{"formula": "NiCdSn2(10-10) surface", "sg": "P-3m1", "case": "11.0 Å film", "xc": "vdW-DF2", "vacuum work function [eV]": 4.19}
{"formula": "TaW(010) surface", "sg": "P2/m", "case": "6.8 Å film", "xc": "DFT-r2SCAN", "vacuum work function [eV]": 4.85}
{"formula": "HfSiO(100) surface", "sg": "P4/nmm", "case": "6.5 Å film", "xc": "DFT-PBEsol", "vacuum work function [eV]": 4.21}
{"formula": "GaSe", "case": "I substituting for Se in a sheet, 1 in 18", "xc": "DFT-r2SCAN", "remark": "doubtful", "vacuum work function [eV]": 3.74}